r2SCAN+rVV10 predicts that Y4SnAsSe2 [P2/m] (remark: metallic, and in good metals electrons carry most of the heat) has a B/G of 1.55, a vl of 4.89 km s⁻¹, a transverse wave speed cT of 2.88 km s⁻¹, an average sound velocity of 3.19 km s⁻¹, a Debye characteristic temperature of 322 K and a κ_min of 0.68 W m⁻¹ K⁻¹.